ωB97X-D3(BJ) predicts that gaseous TaHF⁺ (triplet, cation of: fluorohydridotantalum) has a ZPE of 0.205 eV.
detailed balance with unit sticking on optB88-vdW//rev-vdW-DF2 predicts that SiBrCl₃ adsorbate on TaSi₂(101̄2), Si-terminated (remark: the same calculation in rev-vdW-DF2 missed its lab check on binding energies) has a common logarithm of the desorption rate coefficient k_des in s⁻¹ at 200 °C of 11.2, a common logarithm of the desorption rate coefficient k_des in s⁻¹ at 300 °C of 12.1 and a common logarithm of the desorption rate coefficient k_des in s⁻¹ at 400 °C of 12.6.
GGA-PBEsol predicts that wurtzite GaN containing 4.17 at.% yttrium relative to total cations (stress-free, one quasi-random Ga46Y2N48 cell) (remark: not checked against measurements) has a stiffened longitudinal acoustic velocity along c of 7.66 km/s.
r²SCAN gives a Zn atom (neighbours O at 1.87, 1.99, 2.00 and 2.02 Å; H at 1.84 Å; nearest metal Zn at 2.82 Å; 1.84 Å from the defect) at an O vacancy holding two H (charge +1; as two H on metals; the missing O was bonded to 2 In, 1 Ga and 1 Zn; nearest metals Ga at 2.1 Å, In at 2.2 Å, Zn at 2.3 Å, In at 2.5 Å and Zn at 3.2 Å) in a-InGaZnO₄ (remark: a learned potential made the glass; the structure isn't a minimum in HSE06; this form is never the stable one in HSE06) a N_s↑ − N_s↓ in the atom's PAW sphere of -0.012 electrons, a l = 1 projected spin population in the atom's PAW augmentation sphere of -0.004 electrons and a d-projected spin population within the atomic PAW sphere of 0.083 electrons.
optB88-vdW//rev-vdW-DF2 gives the reaction SiFCH3* → CH3* + SiF* on Si-terminated hexagonal MoSi2(10-11) (remark: not checked against measurements) a ΔE of reaction with adsorbates at infinite separation of 0.00 eV.
r²SCAN ΔSCF predicts that an O atom (of a hydroxyl; neighbours In at 2.18 Å (which has 6 O), In at 2.21 Å (5 O), In at 2.24 Å (6 O); H at 0.988 Å; 0.99 Å from the defect) at interstitial H (charge +1; as a hydroxyl; nearest metals In at 2.5 Å, In at 2.6 Å, In at 2.8 Å, In at 2.9 Å and In at 2.9 Å) in amorphous In-Ga-O with In:Ga = 3:1 (remark: a learned potential made the glass; without the cell's charged background, about 0.2 eV higher per unit of positive charge) has an O 1s core-level binding energy shift relative to the O average in the defect-free film of 1.74 eV.
LC-ωPBE-D3(BJ)/SMD//B3LYP-D4 predicts that the aqueous cleavage of the Ge-Ge bond of GeH2(GeH3)-GeH3 (a cluster model of germanium) by H3PO4 (3 further explicit waters, etchant at 1 mol/L, direct path with no adduct) (remark: this method missed its lab check; in ωB97M-V/SMD it lies below a neighboring minimum, so is no barrier from that side) has a ΔG of TS2 vs. separated reactants (H transfer, 25 °C) of 161.8 kJ mol⁻¹.
ωB97M(2) with measured sublimation enthalpies predicts that the reaction Ru(cod)(CO)3(g) + 10 H2(g) → Ru(s) + 3 CO(g) + 8 CH4(g) (cod: 1,5-cyclooctadiene) (remark: the same calculation in ωB97M-V missed its lab check) has a reaction enthalpy at 298 K of -5.60 eV.
HSE06-D3(BJ)//r²SCAN+rVV10 with a CCSD(T) cluster correction gives the etch step (*Si)3Si(CH3) + H2O(g) → (*Si)2Si(CH3)(OH) + *SiH (H2O breaking the Si-Si back bond) on Si(111) surface with each topmost Si atom capped by a single CH₃ (1.15 nm² cell) (remark: r2SCAN+rVV10 missed its lab check on barriers) an energy barrier from the adsorbed reactants to the transition state of 3.00 eV, a TS energy relative to isolated reactants of 2.91 eV, an E_a (reverse) of 2.08 eV and an overall energy barrier (largest rise from any state to a later one) of 3.00 eV.
r²SCAN+rVV10 predicts that tricarbonyl(trimethylenemethane)ruthenium adsorbed on a full inhibitor layer of 2,2,6,6-tetramethyl-3,5-heptanedione (enol) (bound by Hthd → C11H19O2* + ½ H2; 1.3 per nm²), less one molecule per cell, on bare Cu(111) (1.48 nm² cell) (remark: not checked against measurements; the inhibitors move aside, over an unknown barrier) has an adsorption energy of the intact molecule, negative when bound of -1.25 eV.
RPBE on rescaled r²SCAN geometries gives a freestanding 3.94 nm thick membrane with (100) surface orientation, made of Mo (space group #229) (25 atomic layers) a Fermi-level DOS per atom of 0.650 states/(eV atom).
r²SCAN-D4//ωB97X-D3(BJ) gives the gas-phase dissociation Ru(allyl)(cod) → Ru(allyl) + cod (cod: 1,5-cyclooctadiene) (remark: not checked against measurements) an energy required to break the bond at T = 0 K of 3.38 eV.
transition-state theory on optB88-vdW//r²SCAN+rVV10 gives (cyclopentadienyl)trimethoxohafnium adsorbed on a full inhibitor layer of bis(dimethylamino)dimethylsilane (bound by SiMe2(NMe2)2 + H* → SiC4H12N* + C2H7N; 1.7 per nm²), less one molecule per cell, on amorphous HfO₂ with 6.7 OH/nm² (1.19 nm² cell, gas at 10 Pa) (remark: not checked against measurements; one patch of a glass that a learned potential made; with estimated vibrations) a log10 of the equilibrium site occupancy (fraction of sites) by the intact molecule at 250 °C, neglecting reactions of -1.4.
PBEsol on r²SCAN geometries predicts that an excess Ru atom in non-crystalline LaAlO₃ (Fermi level at mid-gap) (remark: not checked against measurements; a learned potential made the glass) has a charge state with the lowest formation energy of 1 e.
PBE0-D3(BJ)//ωB97X-D3(BJ) gives the gas-phase ion-pair formation e⁻ + Mo(PhEt)(CO)3 → Mo(PhEt)(CO)2⁻ + CO⁺ + e⁻ (PhEt: ethylbenzene) (remark: not checked against measurements) a reaction threshold energy from thermochemistry at 0 K of 15.15 eV.
HSE06-D3(BJ) on r²SCAN+rVV10 geometries predicts that one Ne atom on free-standing graphene with a ten-atom hole (two fused rings) whose 8 rim atoms each carry one H (remark: r2SCAN+rVV10 missed its lab check on the few such cases measured; partly strain, at r2SCAN+rVV10's lattice constant) has an E_TS − E_sheet − E_gas for permeation of 0.135 eV and a permeation barrier from the physisorbed state of 0.175 eV.
r²SCAN+rVV10 gives epitaxial Ta strained to the in-plane lattice of Ir(100) (remark: this method missed its lab check on wetting) an energy change per atom on transferring metal from its unstrained bulk to monolayer 1 (negative when it wets) of -0.46 eV, a layer-resolved formation energy per atom, ML 2, relative to unstrained bulk metal of -0.14 eV, a layer-resolved formation energy per atom, ML 3, relative to unstrained bulk metal of 0.22 eV, a first-monolayer wetting energy per unit area relative to the bulk metal (negative = wetting) of -1.00 J m⁻², an adsorption energy per atom of the first monolayer, free-atom reference (positive = exothermic) of 8.77 eV and an energy per atom to bury the first monolayer beneath the top substrate layer of -0.99 eV.
HSE06-D3(BJ)//r²SCAN+rVV10 with a ωB97M-V cluster correction predicts that the reaction SiH3* + H* → SiH2* + H2(g) (elimination from an adsorbed fragment; the group's H leaves with the other site's H) at two bonded surface atoms (Ge-SiH3 and Ge-H) on otherwise hydrogen-terminated Si(110) surface (1.25 nm² cell) (remark: not checked against measurements; may be too high, as the path was followed without spin) has an activation energy of 2.61 eV.
DD-r²SCAN gives gallium substituting for silicon in alpha-quartz SiO₂ (net spin 1 μB at charge 0 and 0 μB at charge -1) (remark: such values missed their lab check) a relaxation energy in charge state 0, from the equilibrium geometry of charge state -1 of 1.61 eV, a Huang–Rhys factor on the q = 0 potential energy surface, starting from the q = -1 structure of 39, an effective harmonic phonon energy of the q = 0 potential energy curve in the 0/-1 configuration coordinate diagram of 35 meV, a relaxation energy in charge state -1, from the equilibrium geometry of charge state 0 of 1.87 eV, a Huang–Rhys factor on the q = -1 potential energy surface, starting from the q = 0 structure of 36 and an effective harmonic phonon energy of the q = -1 potential energy curve in the 0/-1 configuration coordinate diagram of 46 meV.
rev-vdW-DF2 gives Al(N(CH3)2)2(Me-amd) adsorbed on Al-terminated θ-CuAl2(001) (Me-amd: N,N'-dimethylacetamidinate) a shortest Al–Cu bond length between adsorbate and surface of 2.59 Å, a shortest Al(adsorbate)–Al(surface) bond length of 2.67 Å, a shortest N–Al bond length between adsorbate and surface of 1.96 Å, a shortest C–Al bond length between adsorbate and surface of 2.09 Å, a largest Al-N bond length inside the adsorbate of 1.97 Å and a largest C-N bond length inside the adsorbate of 1.55 Å.
r²SCAN gives an In atom (bonded to 5 O; to 6 O without the defect; 3.41 Å from the defect) at an O vacancy (charge +2; the missing O was bonded to 2 In and 1 Ga; nearest metals Ga at 2.0 Å, In at 2.0 Å, In at 2.9 Å, In at 3.4 Å and Ga at 3.5 Å) in amorphous InGaZnO_x (In/Ga/Zn molar ratio 1/2/1) (remark: not checked against measurements; a learned potential made the glass; includes a lasting rearrangement of the glass; without the cell's charged background, about 0.2 eV higher per unit of positive charge; with the core hole its sign may differ) an initial-state In 1s core-level shift (CLS) from the mean In binding energy in the defect-free film of 0.70 eV and an initial-state ΔBE(In 1s) vs. the same atom without the defect of 0.46 eV.
r²SCAN gives a Ti atom (bonded to 4 N at 1.98 to 2.13 Å; 3.5 Å from the defect's centre; in the electrode's outer plane) at Al on N's site (2.6 Å into the amorphous HfO2 from the electrode's outer plane) in a stack of amorphous HfO₂ layer between (001)-oriented TiN electrodes (remark: one small model of the interface; the stack has a lower, rebuilt form; includes a wider rearrangement of the stack; atoms move off their sites) a Bader atomic charge Q_B(Ti) in the electronic ground state of 1.29 e.
ωB97X-D3(BJ) predicts that gaseous TaFCl3⁺ (singlet, cation of: trichlorofluorotantalum) has a ZPE of 0.182 eV, a min. harmonic vib. freq. of 122 cm⁻¹ and an ω_max (harmonic) of 772 cm⁻¹.
r²SCAN+rVV10//rev-vdW-DF2 predicts that *AlClI₂ → *AlI₂ + *Cl on the Al/Co-terminated CoAl(110) facet (remark: this method puts whole depositions too far uphill; an adsorbate has partly split; a bond is so stretched that an adsorbate may be little more than its pieces; the slab's lower magnetic state isn't used) has a ΔE of reaction with adsorbates at infinite separation of 0.12 eV.
r²SCAN+rVV10 with PBEsol's Born charges and ε∞ gives rutile TiO2 with 1 Sn for Ti in 16 formula units (stress-free, space group Fmmm, the ideal rutile cell's axes a ≤ b, single domain at 0 K and fixed strain) (remark: this method missed its lab check; functionals disagree over twofold along one direction; functionals disagree on whether it's polar; undoped rutile TiO2 comes out much too soft) a lowest principal static k-value of 455, a median eigenvalue of the static permittivity tensor ε_s of 520 and a largest principal static dielectric constant of 700.
r²SCAN gives one oxygen atom introduced into the amorphous Al₆₀Ti₄₀ structure (in one cell, at the highest saddle of the easiest endless path, with nearby atoms Al 1.83, Ti 1.91, Ti 1.98, Al 2.00 Å away) (remark: a learned potential made the glass; no mode is imaginary here, as the unstable one also moves the host) a lowest of the three O vibrational frequencies with host atoms fixed of 20 cm⁻¹, a second-highest of the three vibrational frequencies of O in the frozen host of 433 cm⁻¹ and a vibrational frequency ν_max of O (highest of 3 modes, fixed host) of 598 cm⁻¹.
PBEsol on rescaled r²SCAN geometries gives a freestanding 0.74 nm thick membrane with (111) surface orientation, made of AlNi (space group #221) (9 atomic layers, both faces Al-terminated, with 7.1 O atoms/nm² adsorbed in an ordered layer on the top face, 300 K, current along [1-21]) (remark: not checked against measurements) a ballistic conductance per width G/W at -0.2 eV relative to the Fermi level of 5.30 G₀/nm, a ballistic conductance per width G/W at -0.1 eV relative to the Fermi level of 4.82 G₀/nm, a ballistic conductance per width G/W at +0.1 eV relative to the Fermi level of 6.56 G₀/nm and a ballistic conductance per width G/W at +0.2 eV relative to the Fermi level of 6.68 G₀/nm.
LAK on r²SCAN geometries predicts that an O atom (bonded to 4 In at 2.05 to 2.56 Å) in amorphous InGaZnO_x (In/Ga/Zn molar ratio 3/1/2) (defect-free, quenched sample 3) (remark: such values missed their lab check; a learned potential made the glass) has a nuclear quadrupole coupling constant C_Q of ¹⁷O of -2.50 MHz.
binary-encounter-Bethe (BEB) theory on Hartree-Fock orbitals with an ωB97M-V threshold gives gaseous Zr(NEtMe)2 (name: bis(ethylmethylamido)zirconium) (remark: not checked against measurements; Hartree-Fock's electronic state may differ from DFT's; a ground state's spin is unsure; spin-contaminated) a total ionization cross section at an incident electron energy of 8 eV of 1.16 Å², a total ionization cross section at an incident electron energy of 10 eV of 2.31 Å², a total ionization cross section at an incident electron energy of 12 eV of 3.61 Å², a total ionization cross section at an incident electron energy of 15 eV of 5.98 Å², a total ionization cross section at an incident electron energy of 20 eV of 11.2 Å² and a total ionization cross section at an incident electron energy of 30 eV of 18.8 Å².
r²SCAN predicts that an O atom (bonded to 1 In, 1 Ga and 1 Zn; 2.01 Å from the defect) at interstitial H (charge -1; as a hydroxyl; nearest metals Ga at 2.3 Å, Ga at 2.8 Å, In at 2.9 Å, Zn at 2.9 Å and In at 3.3 Å) in amorphous InGaZnO_x (In/Ga/Zn molar ratio 2/2/1) (remark: not checked against measurements; a learned potential made the glass; metals trap two of the electrons, and in HSE06 such forms are almost never as stable as charge +1; includes a lasting rearrangement of the glass; without the cell's charged background, about 0.2 eV higher per unit of positive charge; with the core hole its sign may differ) has an initial-state O 1s core-level shift (CLS) from the mean O binding energy in the defect-free film of -0.53 eV and an initial-state ΔBE(O 1s) vs. the same atom without the defect of 0.27 eV.
r²SCAN+rVV10 with HSE06 band edges gives scandium substituting for indium in InAs (in the growth that favours it most, with chemical potentials relative to the elements of -3.23 eV for Sc and -0.72 eV for In) (remark: not checked against measurements) an E_form at the VBM (q = 0) of 1.29 eV and a formation energy for E_F in the middle of the band gap of 1.29 eV.
r²SCAN gives a Zn atom (neighbours O at 1.89, 1.95 and 2.00 Å; H at 1.67 Å; nearest metal Zn at 3.01 Å; 1.67 Å from the defect) at an O vacancy holding one H (charge 0; as H on metal; the missing O was bonded to 1 In, 2 Ga and 1 Zn; nearest metals Ga at 1.7 Å, Ga at 1.9 Å, Zn at 1.9 Å, In at 2.6 Å and Ga at 3.2 Å) in amorphous In-Ga-Zn oxide (In:Ga:Zn = 1:3:6) (remark: a learned potential made the glass; this form is never the stable one in HSE06) a N_s↑ − N_s↓ in the atom's PAW sphere of 0.008 electrons, a l = 1 projected spin population in the atom's PAW augmentation sphere of 0.013 electrons and a d-projected spin population within the atomic PAW sphere of 0.015 electrons.